crystal; system; functional; remark; result
Ru(10-10) with 6.5 Cl per nm² on its terrace; etch step *RuO2Cl + *Cl → RuO2Cl2(g) (the Ru is an adatom, and takes Cl from the terrace), 0.92 nm² cell; RPBE//r2SCAN+rVV10; "not checked against measurements; its electronic state is in doubt; r2SCAN+rVV10's magnetism here may be an artefact; the product is barely a minimum"; "ΔE to the adsorbed final state, prior to desorption 1.00 eV; desorption energy of the gaseous reaction product 1.95 eV"
the reaction Si(CH3)2(CHCH2)* → Si(CH3)(CHCH2)* + CH3* on Al/Cu-terminated η2-CuAl(001) (axes b < c < a); -; RPBE//rev-vdW-DF2; not checked against measurements; energy of reaction with all species adsorbed separately 0.18 eV
adsorbed NH3 + adsorbed I → adsorbed NH2 + adsorbed HI on Al-terminated NiAl(100); -; optB88-vdW//rev-vdW-DF2; not checked against measurements; energy of reaction with all species adsorbed separately 1.38 eV
porous organosilica glass (SiCOH) with Me/Si = 2/3 (simulation cell: Si27C18O45H54); reaction Si-CH3 + HBr → Si-Br + CH4 of one molecule with one Si-CH3 bond, one representative site, d(Si–C) = 1.84 Å, attacked Si bound to 3 O + 1 C, leaving C to 3 H + 1 Si, ∠Si–C–X = 110°, 111°, 111°; rev-vdW-DF2 on r2SCAN+rVV10 geometries; "the same calculation in r2SCAN+rVV10 missed its lab check on reaction energies; the glass is a bond-switching model"; reaction energy (relative to the gas-phase molecule and pristine glass, by-product in the gas phase, negative if exothermic) -0.90 eV
H-terminated Si0.5Ge0.5(100)-(2×1) with one H per dimer atom; etch step H2O2(g) → H2O (near the surface, with no covalent bond to it) + O (on the site's neighbour Ge and a further Ge), with the surface's Ge-Ge parted (the first reaction of H2O2 near the Si-Ge back bond of (*Ge)(*GeH)(*Si)SiH), near the site: one Ge that starts bonded to Si at 2.40, Ge at 2.43, Ge at 2.45 and Ge at 2.45 Å, 1.22 nm² cell; rev-vdW-DF2//r2SCAN+rVV10; "not checked against measurements; a structure isn't fully relaxed; one random arrangement of the alloy"; reaction energy from separated reactants to product -1.69 eV
reaction ZrCp2* → Zr(cyclo[CCHCHCHCH])(Cp)* + H* on Al-terminated D023-ZrAl3(110); -; RPBE//rev-vdW-DF2; "this method puts whole depositions too far uphill; an adsorbate's ring lies on the surface, and has nearly left its metal"; energy of reaction with all species adsorbed separately -0.37 eV
amorphous Si2N2O with 1.7 NH2, 3.4 OH and 3.4 NH per nm²; etch step (*N)(*O)2SiF + HF(g) + NH3(g) → (*N)(*O)SiF2 + *OH + NH3(g) (HF breaking the Si-O back bond, with NH3 as the proton's relay), at the Si that starts bonded to F at 1.59, O at 1.62, O at 1.62 and N at 1.70 Å, whose 1.62 Å bond breaks, 1.18 nm² cell; rev-vdW-DF2//r2SCAN+rVV10; "not checked against measurements; its edge-sharing tetrahedra may be unusually reactive; one patch of a glass that a learned potential made; one site of one small amorphous model; the surface is metastable, as it has a lower form"; "ΔE (separated reactants → separated products) -0.38 eV; reaction energy ΔEr (free reactants to adsorbed products, desorption excluded) -1.24 eV; energy required to desorb the volatile reaction product 0.86 eV"
the reaction H2O* → OH* + H* on Mo(110) precovered with 1.8 CH2CHCHCH2 per nm²; 1.12 nm² cell; rev-vdW-DF2; "not checked against measurements; the layer has a lower arrangement that the search missed"; energy of reaction with all species adsorbed separately -1.54 eV
reaction step from Al(CH3)3F* and WOF3* to Al(CH3)2F* and WO(CH3)F3* on the W(110) facet; -; RPBE//rev-vdW-DF2; "this method puts whole depositions too far uphill; a pose with a barely broken bond is lower; a bond is so stretched that an adsorbate may be little more than its pieces"; energy of reaction with all species adsorbed separately 0.08 eV
a-SiO2 with a low mass density; reaction Si-O + HCl → Si-Cl + H-O of one molecule with one Si-O bond, one typical bond, r = 1.62 Å, θ(Si–O–Si) = 129°, nearest neighbors of attacked Si: 4 O, of leaving O: 2 Si; r2SCAN+rVV10; "this method missed its lab check on reaction energies; the glass is a bond-switching model"; reaction energy relative to the gas-phase molecule and the pristine glass (negative = exothermic) 0.98 eV
CH3CH(CH3)NCCH3* → CH3C(CH3)NCCH3* + H*, Al/Cu-terminated θ-CuAl2(101); -; r2SCAN+rVV10//rev-vdW-DF2; not checked against measurements; energy of reaction with all species adsorbed separately 0.79 eV
the reaction Rh(hfac)(CO)2* → Rh(CO)2* + hfac* on Rh(111) precovered with 2.5 I per nm²; 1.57 nm² cell, hfac: hexafluoroacetylacetonate; rev-vdW-DF2; "this method puts whole depositions too far uphill; a ligand is bound by another atom than usual"; energy of reaction with all species adsorbed separately -0.04 eV
formation of cyclo[C(CH3)CH2CH2CH2CH]* and H* from cyclo[C(CH3)CH2CH2CH2CH2]* on the Ir(100) facet; -; r2SCAN+rVV10//rev-vdW-DF2; not checked against measurements; energy of reaction with all species adsorbed separately -0.85 eV
reaction SiI3OCH(CH3)2* → CH3CH(CH3)O* + SiI3* on Si/Ti-terminated C54-TiSi2(131) (axes a < b < c); -; optB88-vdW//rev-vdW-DF2; "not checked against measurements; an adsorbate has partly split"; energy of reaction with all species adsorbed separately -0.97 eV
dissociation step *CNH → *NH + *C on the Al-terminated (10-11) facet of Ni2Al3; -; r2SCAN+rVV10//rev-vdW-DF2; not checked against measurements; energy of reaction with all species adsorbed separately -1.78 eV
(0001) face of beta-Si3N4 bearing 6.0 chlorine atoms and 6.0 NH groups per square nanometer; etch step (*N)2(*NH)SiCl + HCl(g) + H2O(g) → (*N)2SiCl2···*NH2 + H2O(g) (HCl adding across the Si-N back bond (to *NH), with H2O as the proton's relay), periodic slab with a lateral area of 1.50 nm²; HSE06-D3(BJ)//r2SCAN+rVV10 with a ωB97M-V cluster correction; "not checked against measurements; the by-product is still bonded"; "reaction energy ΔEr (free reactants to adsorbed products, desorption excluded) 1.48 eV; energy required to desorb the volatile reaction product 0.31 eV"